[HSE06] CeCl2F6 (Immm): calculated E_gap = 1.96 eV